Calculated properties

Compound, Space group, System, Method, IP [eV]
tetragonal zircon BiVO4, I41/amd, "(100) surface, 7.3 Å film", r2SCAN, 7.68